First-principles data

## tetragonal LaFeCoGe2 (space group I-4m2, tetragonal)
r2SCAN results
electron occupation of the 5d subshell per lanthanum atom: 2.2
lanthanum 5d band centre (filled states only, Fermi level at zero): -2.76 eV
electron occupation of the 4f subshell per lanthanum atom: 0.2
lanthanum 4f band centre (filled states only, Fermi level at zero): -1.87 eV
electron occupation of the 3d subshell per iron atom: 6.7
iron 3d band centre (filled states only, Fermi level at zero): -2.63 eV

## orthorhombic La5YGa6 (space group Cmmm, orthorhombic)
r2SCAN results
electron occupation of the 5d subshell per lanthanum atom: 2.2
lanthanum 5d band centre (filled states only, Fermi level at zero): -1.99 eV
electron occupation of the 4f subshell per lanthanum atom: 0.2
lanthanum 4f band centre (filled states only, Fermi level at zero): -1.05 eV
electron occupation of the 4d subshell per yttrium atom: 1.9
yttrium 4d band centre (filled states only, Fermi level at zero): -2.01 eV

## tetragonal Ta5Mo4Pt (space group P4/mmm, tetragonal)
r2SCAN results
electron occupation of the 5d subshell per tantalum atom: 3.9
tantalum 5d band centre (filled states only, Fermi level at zero): -2.44 eV
electron occupation of the 4d subshell per molybdenum atom: 5.3
molybdenum 4d band centre (filled states only, Fermi level at zero): -2.17 eV
electron occupation of the 5d subshell per platinum atom: 8.8
platinum 5d band centre (filled states only, Fermi level at zero): -4.54 eV

## CePd2Ge (space group Pnma)
r2SCAN results
electron occupation of the 4s subshell per germanium atom: 1.4
germanium 4s band centre (filled states only, Fermi level at zero): -9.16 eV
electron occupation of the 4p subshell per germanium atom: 2.9
germanium 4p band centre (filled states only, Fermi level at zero): -3.21 eV

## hexagonal La5MgIn3 (space group P63/mcm, hexagonal)
r2SCAN results
electron occupation of the 5d subshell per lanthanum atom: 2.2
lanthanum 5d band centre (filled states only, Fermi level at zero): -1.30 eV
electron occupation of the 4f subshell per lanthanum atom: 0.1
lanthanum 4f band centre (filled states only, Fermi level at zero): -0.80 eV
electron occupation of the 5s subshell per indium atom: 1.2
indium 5s band centre (filled states only, Fermi level at zero): -5.20 eV

## rhombohedral Pr2Co15Ga2 (space group R-3m, rhombohedral)
r2SCAN results
electron occupation of the 5d subshell per praseodymium atom: 2.6
praseodymium 5d band centre (filled states only, Fermi level at zero): -2.68 eV
electron occupation of the 3d subshell per cobalt atom: 7.8
cobalt 3d band centre (filled states only, Fermi level at zero): -2.61 eV
electron occupation of the 4s subshell per gallium atom: 1.3
gallium 4s band centre (filled states only, Fermi level at zero): -7.46 eV

## cubic HfAgAuZn (space group F-43m, cubic)
r2SCAN results
electron occupation of the 3d subshell per zinc atom: 9.9
zinc 3d band centre (filled states only, Fermi level at zero): -7.63 eV

## tetragonal Sr2Cu4AgAs3 (space group P-4m2, tetragonal)
r2SCAN results
electron occupation of the 3d subshell per copper atom: 9.8
copper 3d band centre (filled states only, Fermi level at zero): -3.07 eV
electron occupation of the 4d subshell per silver atom: 9.9
silver 4d band centre (filled states only, Fermi level at zero): -5.44 eV
electron occupation of the 4s subshell per arsenic atom: 1.7
arsenic 4s band centre (filled states only, Fermi level at zero): -11.36 eV

## tetragonal La3Co2(CN)2N (space group I4/mmm, tetragonal)
r2SCAN results
electron occupation of the 2p subshell per carbon atom: 2.9
carbon 2p band centre (filled states only, Fermi level at zero): -5.50 eV
electron occupation of the 2p subshell per nitrogen atom: 3.8
nitrogen 2p band centre (filled states only, Fermi level at zero): -3.70 eV

## rhombohedral Sc4Pd2AgZn (space group R-3m, rhombohedral)
r2SCAN results
electron occupation of the 3d subshell per zinc atom: 9.9
zinc 3d band centre (filled states only, Fermi level at zero): -7.33 eV

## rhombohedral Sc2Pd4GaSn (space group R-3m, rhombohedral)
r2SCAN results
electron occupation of the 4p subshell per gallium atom: 2.5
gallium 4p band centre (filled states only, Fermi level at zero): -3.19 eV
electron occupation of the 5s subshell per tin atom: 1.4
tin 5s band centre (filled states only, Fermi level at zero): -8.17 eV
electron occupation of the 5p subshell per tin atom: 3.1
tin 5p band centre (filled states only, Fermi level at zero): -3.40 eV

## tetragonal HfCo4As2 (space group P42/mnm, tetragonal)
r2SCAN results
electron occupation of the 4p subshell per arsenic atom: 3.9
arsenic 4p band centre (filled states only, Fermi level at zero): -5.30 eV

## monoclinic Ag(O2)F2 (space group C2/m, monoclinic)
r2SCAN+rVV10 results
electron occupation of the 4d subshell per silver atom: 9.3
barycentre of the filled part of the Ag 4d band referenced to the valence band edge Ev: -2.79 eV
electron occupation of the 2p subshell per oxygen atom: 3.7
barycentre of the filled part of the O 2p band referenced to the valence band edge Ev: -4.78 eV
electron occupation of the 2p subshell per fluorine atom: 5.6
barycentre of the filled part of the F 2p band referenced to the valence band edge Ev: -3.61 eV

## triclinic C16H8BrClF3NO (space group P-1, triclinic)
r2SCAN+rVV10 results
electron occupation of the 2p subshell per fluorine atom: 5.1
barycentre of the filled part of the F 2p band referenced to the valence band edge Ev: -6.55 eV

## triclinic Li2Mo3S4 (space group P1, triclinic)
r2SCAN results
electron occupation of the 4d subshell per molybdenum atom: 5.2
barycentre of the filled part of the Mo 4d band referenced to the valence band edge Ev: -2.54 eV
electron occupation of the 3p subshell per sulfur atom: 4.7
barycentre of the filled part of the S 3p band referenced to the valence band edge Ev: -3.95 eV

## orthorhombic Mg2TeS4 (space group Fdd2, orthorhombic)
r2SCAN results
electron occupation of the 5s subshell per tellurium atom: 1.9
barycentre of the filled part of the Te 5s band referenced to the valence band edge Ev: -11.46 eV
electron occupation of the 5p subshell per tellurium atom: 3.0
electron occupation of the 3p subshell per sulfur atom: 5.0
barycentre of the filled part of the S 3p band referenced to the valence band edge Ev: -2.66 eV

## hexagonal PrAgSn (space group P63mc, hexagonal)
r2SCAN results
electron occupation of the 5p subshell per tin atom: 3.2
tin 5p band centre (filled states only, Fermi level at zero): -2.21 eV

## rhombohedral Ti2Ni2SnSb (space group R3m, rhombohedral)
r2SCAN results
electron occupation of the 5p subshell per tin atom: 3.3
tin 5p band centre (filled states only, Fermi level at zero): -3.63 eV
electron occupation of the 5s subshell per antimony atom: 1.6
antimony 5s band centre (filled states only, Fermi level at zero): -11.16 eV
electron occupation of the 5p subshell per antimony atom: 3.8
antimony 5p band centre (filled states only, Fermi level at zero): -4.59 eV

## Cu2FeGeS4 (space group I-4)
r2SCAN results
electron occupation of the 3d subshell per copper atom: 9.7
barycentre of the filled part of the Cu 3d band referenced to the valence band edge Ev: -2.07 eV
electron occupation of the 3d subshell per iron atom: 6.4
barycentre of the filled part of the Fe 3d band referenced to the valence band edge Ev: -3.02 eV
electron occupation of the 4s subshell per germanium atom: 1.3
barycentre of the filled part of the Ge 4s band referenced to the valence band edge Ev: -10.67 eV

## orthorhombic Sr2CaTe3 (space group Immm, orthorhombic)
r2SCAN+rVV10 results
electron occupation of the 5s subshell per tellurium atom: 1.8
barycentre of the filled part of the Te 5s band referenced to the valence band edge Ev: -9.84 eV
electron occupation of the 5p subshell per tellurium atom: 5.4
barycentre of the filled part of the Te 5p band referenced to the valence band edge Ev: -1.41 eV

## monoclinic Sr3Pd4Al2 (space group C2/m, monoclinic)
r2SCAN results
electron occupation of the 4d subshell per palladium atom: 9.5
palladium 4d band centre (filled states only, Fermi level at zero): -3.18 eV
electron occupation of the 3p subshell per aluminum atom: 2.4
aluminum 3p band centre (filled states only, Fermi level at zero): -2.53 eV

## triclinic C13H11NO5S (space group P-1, triclinic)
r2SCAN+rVV10 results
electron occupation of the 2p subshell per carbon atom: 2.6
barycentre of the filled part of the C 2p band referenced to the valence band edge Ev: -4.65 eV
electron occupation of the 1s subshell per hydrogen atom: 0.7
barycentre of the filled part of the H 1s band referenced to the valence band edge Ev: -5.06 eV
electron occupation of the 2p subshell per oxygen atom: 4.5
barycentre of the filled part of the O 2p band referenced to the valence band edge Ev: -3.55 eV

## triclinic C16H22Cl2N2O6PdS2 (space group P-1, triclinic)
r2SCAN+rVV10 results
electron occupation of the 2p subshell per nitrogen atom: 3.3
barycentre of the filled part of the N 2p band referenced to the valence band edge Ev: -5.14 eV
electron occupation of the 1s subshell per hydrogen atom: 0.6
barycentre of the filled part of the H 1s band referenced to the valence band edge Ev: -5.56 eV
electron occupation of the 4d subshell per palladium atom: 8.7
barycentre of the filled part of the Pd 4d band referenced to the valence band edge Ev: -1.62 eV

## triclinic Li3FeHP2O8 (space group P-1, triclinic)
r2SCAN+U results
electron occupation of the 3d subshell per iron atom: 6.2
barycentre of the filled part of the Fe 3d band referenced to the valence band edge Ev: -3.15 eV
electron occupation of the 1s subshell per hydrogen atom: 0.4
barycentre of the filled part of the H 1s band referenced to the valence band edge Ev: -9.38 eV
electron occupation of the 3p subshell per phosphorus atom: 1.1
barycentre of the filled part of the P 3p band referenced to the valence band edge Ev: -6.86 eV

## tetragonal CsAcTa2O7 (space group P4/mmm, tetragonal)
r2SCAN results
electron occupation of the 5d subshell per tantalum atom: 2.4
barycentre of the filled part of the Ta 5d band referenced to the valence band edge Ev: -3.53 eV
electron occupation of the 2p subshell per oxygen atom: 4.9
barycentre of the filled part of the O 2p band referenced to the valence band edge Ev: -2.18 eV

## orthorhombic CrVO2Cl2 (space group Pmm2, orthorhombic)
r2SCAN+U+rVV10 results
electron occupation of the 3d subshell per chromium atom: 4.1
barycentre of the filled part of the Cr 3d band referenced to the valence band edge Ev: -2.75 eV
electron occupation of the 3d subshell per vanadium atom: 3.1
barycentre of the filled part of the V 3d band referenced to the valence band edge Ev: -2.13 eV
electron occupation of the 2p subshell per oxygen atom: 5.0
barycentre of the filled part of the O 2p band referenced to the valence band edge Ev: -4.28 eV

## orthorhombic GdBe2B4O8(BO3) (space group Pna21, orthorhombic)
r2SCAN results
electron occupation of the 5d subshell per gadolinium atom: 1.1
barycentre of the filled part of the Gd 5d band referenced to the valence band edge Ev: -2.88 eV
electron occupation of the 4f subshell per gadolinium atom: 7.1
barycentre of the filled part of the Gd 4f band referenced to the valence band edge Ev: -2.47 eV
electron occupation of the 2p subshell per boron atom: 1.1
barycentre of the filled part of the B 2p band referenced to the valence band edge Ev: -4.83 eV

## orthorhombic La2Cu3Ge5 (space group Ibam, orthorhombic)
r2SCAN results
electron occupation of the 4s subshell per germanium atom: 1.4
germanium 4s band centre (filled states only, Fermi level at zero): -8.84 eV
electron occupation of the 4p subshell per germanium atom: 2.9
germanium 4p band centre (filled states only, Fermi level at zero): -3.52 eV

## orthorhombic La3NbO4S3 (space group Pna21, orthorhombic)
r2SCAN results
electron occupation of the 2p subshell per oxygen atom: 4.7
barycentre of the filled part of the O 2p band referenced to the valence band edge Ev: -3.18 eV
electron occupation of the 3p subshell per sulfur atom: 4.7
barycentre of the filled part of the S 3p band referenced to the valence band edge Ev: -1.33 eV

## monoclinic CrP2O7 (space group C2, monoclinic)
r2SCAN+U results
electron occupation of the 3d subshell per chromium atom: 3.9
chromium 3d band centre (filled states only, Fermi level at zero): -3.65 eV
electron occupation of the 3p subshell per phosphorus atom: 1.1
phosphorus 3p band centre (filled states only, Fermi level at zero): -6.16 eV
electron occupation of the 2p subshell per oxygen atom: 5.0
oxygen 2p band centre (filled states only, Fermi level at zero): -3.74 eV

## tetragonal MgNiIrSn (space group I-4m2, tetragonal)
r2SCAN results
electron occupation of the 3d subshell per nickel atom: 9.0
nickel 3d band centre (filled states only, Fermi level at zero): -1.93 eV
electron occupation of the 5d subshell per iridium atom: 8.4
iridium 5d band centre (filled states only, Fermi level at zero): -2.96 eV
electron occupation of the 5s subshell per tin atom: 1.4
tin 5s band centre (filled states only, Fermi level at zero): -8.93 eV

## orthorhombic Pd3PtB (space group Imma, orthorhombic)
r2SCAN results
electron occupation of the 4d subshell per palladium atom: 9.3
palladium 4d band centre (filled states only, Fermi level at zero): -2.70 eV
electron occupation of the 5d subshell per platinum atom: 8.9
platinum 5d band centre (filled states only, Fermi level at zero): -3.48 eV
electron occupation of the 2p subshell per boron atom: 2.3
boron 2p band centre (filled states only, Fermi level at zero): -5.39 eV